Computed values

formula, case, theory, zero-point energy [eV]
gaseous LaOBr, name: bromooxolanthanum, ωB97X-D3(BJ), 0.072